Computed values

CuMnTiS4 (#74), (110) face
functional: r2SCAN
vacuum work function: 5.44 eV

L12 YAl3, (221) face
functional: r2SCAN
vacuum work function: 3.83 eV

Nb5Si3 (#140), (321) face
functional: r2SCAN
vacuum work function: 4.11 eV

Ti5Al2C3 MAX phase, (01-12) face
functional: r2SCAN
vacuum work function: 3.98 eV